Ta6CN5 (space group Amm2, #38)
functional: PET-MAD-S 1.6 (machine-learned potential)
polycrystalline shear modulus in the Voigt-Reuss-Hill approximation: 166.8 GPa
E_VRH: 415.5 GPa
highest Γ-point phonon frequency of the simulation cell: 737.6 cm⁻¹
formation energy referenced to the P-62m phases of TaN and TaC: -20.06 meV/atom
ν (Hill average): 0.245
longitudinal wave speed cL in a polycrystal: 5.949 km/s

Co8P8Te5Se3 (space group P1)
functional: SevenNet-0 (machine-learned potential)
polycrystalline shear modulus in the Voigt-Reuss-Hill approximation: 37.16 GPa
E_VRH: 100.2 GPa
highest Γ-point phonon frequency of the simulation cell: 346.0 cm⁻¹
formation energy referenced to the Pbca phases of CoPSe and CoPTe: 7.423 meV/atom
ν (Hill average): 0.348
longitudinal wave speed cL in a polycrystal: 4.806 km/s

RbTlZn2Sb2 (space group P-3m1)
functional: MACE-MPA-0 (machine-learned potential)
polycrystalline shear modulus in the Voigt-Reuss-Hill approximation: 15.32 GPa
E_VRH: 38.87 GPa
C11: 71.44 GPa
C12: 31.55 GPa
C13: 14.86 GPa
C33: 26.43 GPa

In5AsSb4 (space group Cm, #8)
functional: MACE-MPA-0+D3(BJ) (machine-learned potential)
polycrystalline shear modulus in the Voigt-Reuss-Hill approximation: 17.17 GPa
E_VRH: 45.83 GPa
ν (Hill average): 0.334
Vickers hardness HV from an empirical formula: 2.593 GPa
longitudinal wave speed cL in a polycrystal: 3.498 km/s
transverse wave speed cT in a polycrystalline solid: 1.746 km/s

IrNi5 (space group Amm2, #38)
functional: PET-OMat-S (machine-learned potential)
polycrystalline shear modulus in the Voigt-Reuss-Hill approximation: 78.38 GPa
E_VRH: 209.7 GPa
ν (Hill average): 0.338
longitudinal wave speed cL in a polycrystal: 5.249 km/s
transverse wave speed cT in a polycrystalline solid: 2.598 km/s
ΘD (elastic): 383.8 K

Y2Sc2Ag3Hg5 (space group P1, #1)
functional: PET-OMat-S (machine-learned potential)
polycrystalline shear modulus in the Voigt-Reuss-Hill approximation: 16.85 GPa
E_VRH: 46.67 GPa
highest Γ-point phonon frequency of the simulation cell: 175.2 cm⁻¹
ν (Hill average): 0.385
longitudinal wave speed cL in a polycrystal: 3.007 km/s
transverse wave speed cT in a polycrystalline solid: 1.302 km/s

FePt2Ni6 (space group C2/m, #12)
functional: SevenNet-0 (machine-learned potential)
polycrystalline shear modulus in the Voigt-Reuss-Hill approximation: 47.24 GPa
E_VRH: 132.9 GPa
ν (Hill average): 0.407
longitudinal wave speed cL in a polycrystal: 4.989 km/s
transverse wave speed cT in a polycrystalline solid: 1.974 km/s
ΘD (elastic): 289.7 K

Zr2Nb2Fe4As3P (space group Pm, #6)
functional: PET-OMat-S (machine-learned potential)
polycrystalline shear modulus in the Voigt-Reuss-Hill approximation: 91.31 GPa
E_VRH: 236.1 GPa
highest Γ-point phonon frequency of the simulation cell: 381.3 cm⁻¹
formation energy referenced to the Pmn21 phases of ZrNbFe2P2 and ZrNbFe2As2: 4.430 meV/atom
ν (Hill average): 0.293
longitudinal wave speed cL in a polycrystal: 6.181 km/s

Al4InAs2Sb3 (space group Cm)
functional: PET-MAD-S 1.6+D3(BJ) (machine-learned potential)
polycrystalline shear modulus in the Voigt-Reuss-Hill approximation: 28.95 GPa
E_VRH: 74.07 GPa
highest Γ-point phonon frequency of the simulation cell: 353.1 cm⁻¹
formation energy referenced to the Cm phases of In5As2Sb3 and Al5As2Sb3: 6.838 meV/atom
ν (Hill average): 0.279
Vickers hardness HV from an empirical formula: 4.372 GPa

MnPbTeO6 (space group P312, #149)
functional: MACE-MPA-0 (machine-learned potential)
remark: not the ground state
polycrystalline shear modulus in the Voigt-Reuss-Hill approximation: 41.72 GPa
E_VRH: 108.2 GPa
C11: 195.8 GPa
C12: 82.93 GPa
C13: 52.40 GPa
C33: 95.45 GPa

SrZn2InGa (space group I4mm)
functional: PET-OMat-S (machine-learned potential)
polycrystalline shear modulus in the Voigt-Reuss-Hill approximation: 19.30 GPa
E_VRH: 50.74 GPa
C11: 84.20 GPa
C12: 13.49 GPa
C13: 37.27 GPa
C33: 66.68 GPa

SrBaCaNSb (space group Pmmm, #47)
functional: PBEsol
polycrystalline shear modulus in the Voigt-Reuss-Hill approximation: 37.30 GPa
E_VRH: 89.33 GPa
formation energy referenced to the P4/mmm phases of SrCa2NSb and SrBa2NSb: 35.37 meV/atom
ν (Hill average): 0.198
longitudinal wave speed cL in a polycrystal: 4.509 km/s
transverse wave speed cT in a polycrystalline solid: 2.769 km/s

RuAsSe (space group P2_1, #4)
functional: PET-OMat-S (machine-learned potential)
polycrystalline shear modulus in the Voigt-Reuss-Hill approximation: 84.83 GPa
E_VRH: 210.2 GPa
ν (Hill average): 0.239
longitudinal wave speed cL in a polycrystal: 5.630 km/s
transverse wave speed cT in a polycrystalline solid: 3.297 km/s
ΘD (elastic): 414.6 K

Sn3Ge3Se2S2Te2 (space group Cm, #8)
functional: PET-OMat-S (machine-learned potential)
polycrystalline shear modulus in the Voigt-Reuss-Hill approximation: 14.71 GPa
E_VRH: 37.75 GPa
highest Γ-point phonon frequency of the simulation cell: 208.8 cm⁻¹
formation energy referenced to the Cm phases of Sn3Ge3Se4Te2 and Sn3Ge3S4Te2: 0.359 meV/atom
ν (Hill average): 0.283
longitudinal wave speed cL in a polycrystal: 2.999 km/s

BaPb4Se5 (space group Immm, #71)
functional: PBEsol
polycrystalline shear modulus in the Voigt-Reuss-Hill approximation: 24.53 GPa
E_VRH: 63.28 GPa
ν (Hill average): 0.290
longitudinal wave speed cL in a polycrystal: 3.302 km/s
transverse wave speed cT in a polycrystalline solid: 1.797 km/s

Cd6ZnHgS6Te2 (space group P1, #1)
functional: Stillinger-Weber (force field)
polycrystalline shear modulus in the Voigt-Reuss-Hill approximation: 32.03 GPa
E_VRH: 81.55 GPa
highest Γ-point phonon frequency of the simulation cell: 397.4 cm⁻¹
formation energy referenced to the Cm phases of Cd3ZnS3Te and Cd3HgS3Te: -0.385 meV/atom
ν (Hill average): 0.273
longitudinal wave speed cL in a polycrystal: 4.325 km/s